{"compound": "amorphous SiO2 with 4.1 OH per nm²", "system": "reaction O-H* + AlMe3 → O-AlMe2* + CH4 (AlMe3 = trimethylaluminium) at a full inhibitor layer of acetic acid (bound by AcOH + OH* → C2H3O2* + H2O; 3.4 per nm²), less one molecule per cell,, 1.45 nm² cell, gas at 10 Pa", "method": "transition-state theory on rev-vdW-DF2//r2SCAN+rVV10", "remark": "not checked against measurements; one patch of a glass that a learned potential made; the slab has a lower form; with estimated vibrations", "log10 of the site-normalised net rate (s⁻¹) at 150 °C, parallel reactions not considered": 2.9, "log10 of the site-normalised net rate (s⁻¹) at 250 °C, parallel reactions not considered": 2.1, "log10 of the site-normalised net rate (s⁻¹) at 350 °C, parallel reactions not considered": 1.6}
{"compound": "clean (1̄11)-oriented monoclinic HfO₂ surface", "system": "surface Hf atom (bonded to 6 O, and to C of the adsorbate; 0.9 Å below the adsorbate-free surface's top heavy atom) beside intact adsorbed AlMe2Cl, coverage = 0.76/nm2", "method": "PBEsol ΔSCF on r2SCAN+rVV10 geometries", "remark": "its lab check passed, but had no case like this; its calibration, in a metal, may not carry over; less sure for a transition metal in a compound", "Hf 4f7/2 binding energy (referenced to the vacuum level of the adsorbate-free surface, calibrated to one measured line) [eV]": 21.40}
{"compound": "fcc Cu symmetric tilt Σ5 (310)/[001] GB with Ge solute", "system": "one solute per 0.81 nm² of boundary area", "method": "PBEsol", "remark": "only its sign in r2SCAN was checked against measurements", "Rice-Wang strengthening energy per solute atom (positive = strengthening, negative = embrittling), solute in its most stable site on either fracture surface [eV]": -0.53}
{"compound": "titanium(IV) carbide", "space_group": "Fm3̄m, #225", "system": "decohesion between adjacent (110) planes, stepped fracture surface, lateral cell size 4.33 Å by 6.12 Å", "method": "PBEsol on rescaled r2SCAN geometries", "remark": "not checked against measurements", "relaxed work of separation W_sep for the lowest-energy structure found with r2SCAN (both surfaces combined) [J/m^2]": 6.00}
{"compound": "fluorinated α-phase Al₂O₃(0001) with 15.3 F per square nanometre", "system": "ligand transfer F* + Si(CH3)4 → CH3* + SiF(CH3)3, which hands CH3 to a top Al atom (originally bonded to 3 O and 3 F), periodic surface cell, 1.37 nm² in area", "method": "rev-vdW-DF2//r2SCAN+rVV10", "remark": "not checked against measurements; a surface atom is also pulled from its site; the product has a lower form", "reaction energy from the separated reactants to the separated products [eV]": 2.27, "ΔE_des of the gaseous product [eV]": 0.72}
{"compound": "reaction Cu(hfac)* + H* → Cu* + Hhfac* on Al-terminated θ-CuAl2(001)", "system": "Hhfac: hexafluoroacetylacetone (enol), hfac: hexafluoroacetylacetonate", "method": "RPBE//rev-vdW-DF2", "remark": "a lower path, on which other bonds change too, may exist", "reaction barrier referenced to the separately adsorbed reactants [eV]": 1.49}
{"compound": "gas-phase reaction HfF2 → HfF + F", "method": "CCSD(T)//PBE0-D3(BJ)", "remark": "not checked against measurements; spin-orbit coupling is treated only roughly", "bond dissociation enthalpy (BDE) at 298 K [kJ mol⁻¹]": 665.7}
{"compound": "IrAl", "space_group": "Pm3̄m, #221", "system": "freestanding 0.78-nm-thick (111)-oriented thin film, 9 atomic layers, Al-terminated on both sides, T = 300 K, transport along [101̄]", "method": "PBEsol + non-self-consistent spin-orbit coupling on rescaled r2SCAN geometries", "remark": "not checked against measurements", "ballistic conductance per width G/W at -0.2 eV relative to the Fermi level [G₀/nm]": 5.15, "ballistic conductance per width G/W at -0.1 eV relative to the Fermi level [G₀/nm]": 4.89, "ballistic conductance per width G/W at +0.1 eV relative to the Fermi level [G₀/nm]": 5.54, "ballistic conductance per width G/W at +0.2 eV relative to the Fermi level [G₀/nm]": 5.74}
{"compound": "tantalum(IV) carbide", "space_group": "Fm3̄m, #225", "system": "interstitial oxygen diffusion", "method": "r²SCAN", "remark": "not checked against measurements", "classical energy barrier to three-dimensional migration (no ZPE) [eV]": 0.96, "3D migration energy barrier E_m with zero-point correction [eV]": 0.92}
{"compound": "the reaction CpH* → (Cp)* + H* on Al/Sc-terminated Al3Sc(111)", "method": "RPBE//rev-vdW-DF2", "reaction barrier measured from the adsorbed reactant [eV]": 0.42, "transition-state energy relative to the gas-phase reactant [eV]": 0.30}
{"compound": "hafnium(III) nitride", "space_group": "Fm3̄m, #225", "system": "fluorine interstitial (Fᵢ), lowest-energy site, F coordinated by 4 Hf and 4 N", "method": "r²SCAN", "remark": "rough, from a coarse k-mesh", "relaxation volume [Å³]": 11.0}
{"compound": "amorphous InGaZnO₄ cooled from the melt at 3 K/ps", "system": "24 Zn atoms, quenched sample no. 8, free of defects", "method": "LAK on r2SCAN geometries", "remark": "such values missed their lab check; a learned potential made the glass", "mean absolute C_Q(⁶⁷Zn) (all sites) [MHz]": 21.5, "mean zinc-67 quadrupolar coupling magnitude C_Q for the 16 atoms with 4 oxygen nearest neighbours [MHz]": 22.8, "mean zinc-67 quadrupolar coupling magnitude C_Q for the 7 atoms with 5 oxygen nearest neighbours [MHz]": 19.8}
{"compound": "Si substituting for Hf in amorphous HfO₂ sandwiched between Pt(111) electrodes", "system": "interface 1, a-HfO₂ side, 3.2 Å from the electrode's surface plane, site bonded to 6 O, 9.9×10¹³ /cm²", "method": "LAK", "remark": "one site in one model; run without spin", "ΔN_Bader of the electrode due to the defect (positive for electrons gained)": -0.04, "Bader partial charge of Si [e]": 3.34}
{"compound": "hexagonal wurtzite Al₀.₆₇Sc₀.₃₃N with a cation-site Ca fraction of 2.08% and an anion-site O fraction of 2.08%", "system": "no applied stress, one SQS realization with cell contents Al₃₁Sc₁₆CaN₄₇O, uniformly poled (one domain)", "method": "PBEsol", "remark": "the same calculation in r2SCAN+rVV10 missed its lab check", "33 component of the piezoelectric strain tensor d [pm/V]": 36.1, "31 component of the piezoelectric strain tensor d [pm/V]": -12.7, "15 component of the piezoelectric strain tensor d [pm/V]": -2.7, "d33,f (clamped film, along c) [pm/V]": 16.62}
{"compound": "missing O atom near the interface of an Al₂O₃ film on Al₀.₂₅Ga₀.₇₅N(0001)", "system": "3.9 Å into amorphous Al₂O₃ from interface 2 (N face, (0001̄), of Al₀.₂₅Ga₀.₇₅N), site bonded to 4 Al", "method": "TASK", "remark": "one site in one model; one charge is only metastable; the glass itself may hold the carrier; a lower structure may be missing; the same calculation in HSE06 missed its lab check", "+2/+1 trap level above the Al₀.₂₅Ga₀.₇₅N valence band edge [eV]": 4.35}
{"compound": "non-bridging O bonded to one Hf near the a-HfO₂/1L MoS₂ interface", "system": "d_int = 2.0 Å (in a-HfO₂, from interface #1)", "method": "HISS", "remark": "one site in one model; the same calculation in HSE06 missed its lab check", "trap energy above the valence band of 1L MoS₂, +1/-1 transition [eV]": 1.02}
{"compound": "reaction 5/2 [Al(CH3)2Cl]2(g) + 1/2 [RhCl3]2(g) + 3 H2(g) → RhAl(s) + 4 Al(CH3)Cl2(g) + 6 CH4(g)", "method": "rev-vdW-DF2", "remark": "this method missed its lab check, putting depositions too far uphill", "ΔE_el for the reaction [eV]": -7.49, "Gibbs reaction energy at 200 °C, all gases at 1 bar each [eV]": -9.70, "Gibbs reaction energy at 300 °C, all gases at 1 bar each [eV]": -10.21, "Gibbs reaction energy at 400 °C, all gases at 1 bar each [eV]": -10.70}
{"compound": "amorphous In-Zn-O with In:Zn = 1:3", "system": "O atom (bonded to 1 In and 2 Zn at 1.87 to 2.01 Å), quenched sample no. 1, free of defects", "method": "HSE06 on r2SCAN geometries", "remark": "such values missed their lab check; a learned potential made the glass", "¹⁷O quadrupole coupling constant (C_Q) [MHz]": 5.42}
{"compound": "amorphous Ga-Zn-O with Ga:Zn = 1:1", "system": "O atom (bonded to 2 Ga and 1 Zn; 3.52 Å from the defect) at an O vacancy holding one H (charge +1; as H on metal; the missing O was bonded to 2 Ga and 1 Zn; nearest metals Zn at 1.9 Å, Ga at 2.1 Å, Ga at 2.2 Å, Ga at 3.2 Å and Zn at 3.2 Å)", "method": "r²SCAN", "remark": "not checked against measurements; a learned potential made the glass; without the cell's charged background, about 0.2 eV higher per unit of positive charge; with the core hole its sign may differ", "initial-state chemical shift of the O 1s binding energy from its mean in the defect-free film [eV]": -0.58, "initial-state O 1s core-level binding energy shift relative to the same atom in the defect-free structure [eV]": -0.31}
{"compound": "bare Mo(110) slab", "system": "C atom (bonded to 3 H and C) of intact adsorbed butanal, coverage = 0.89/nm2", "method": "r2SCAN on r2SCAN+rVV10 geometries", "remark": "the hole is probably overscreened in this small cell", "Bader charge on core-ionised C, counting the hole's positive charge [e]": -1.11, "core-hole-induced increase in the adsorbate's Bader electron count (overestimates CT)": 0.40}
{"compound": "gaseous SnCl3(OSiMe3)", "system": "name: trichloro(trimethylsiloxo)tin", "method": "ωB97M-V//ωB97X-D3(BJ)", "positive-ion energy change on relaxing from the neutral's geometry [eV]": -0.99, "energy of the optimised anion relative to the vertically formed anion [eV]": -1.38}
{"compound": "pristine RuAl (110) facet", "system": "Cl atom (bonded to W) of intact adsorbed WCl5, coverage = 1.00/nm2", "method": "r2SCAN on r2SCAN+rVV10 geometries", "remark": "at best metastable, as a reacted form is lower; a charge-transfer final state, so the main line may lie higher; may include a change of magnetic state", "Bader charge on core-ionised Cl, counting the hole's positive charge [e]": 0.03, "core-hole-induced increase in the adsorbate's Bader electron count (overestimates CT)": 0.94}
{"compound": "4H-SiC", "space_group": "P63mc", "system": "Mo on C's site, 4H polytype, hexagonal (h) C site, charge +2, Mo relaxed off the site, like an interstitial beside a vacancy, no free-carrier scattering, 1e20 defects/cm³", "method": "r2SCAN + T-matrix and Boltzmann transport", "remark": "this method missed its lab check on dopants that give free carriers", "average mass-only phonon-defect scattering rate at 2 THz [ns⁻¹]": 0.78, "average mass-only phonon-defect scattering rate at 3 THz [ns⁻¹]": 5.5, "average mass-only phonon-defect scattering rate at 4 THz [ns⁻¹]": 31, "average mass-only phonon-defect scattering rate at 6 THz [ns⁻¹]": 360, "average mass-only phonon-defect scattering rate at 8 THz [ns⁻¹]": 93, "average mass-only phonon-defect scattering rate at 12 THz [ns⁻¹]": 71}
{"compound": "Cu at the Rh/TaN coincidence phase boundary, (111) plane of Rh against the Ta-terminated (0001) plane of WC-type TaN", "system": "substituting on the most compressed Rh site, one solute atom per 1.00 nm², matched at 16:13 surface cells, rotated by 13.9°, TaN strained by 1.5% and 1.5%", "method": "r²SCAN", "remark": "not checked against measurements; an idealized interface, with no sites tried inside the TaN", "energy change on moving the solute from a substitutional site in bulk Rh to the segregation site [eV]": -0.20}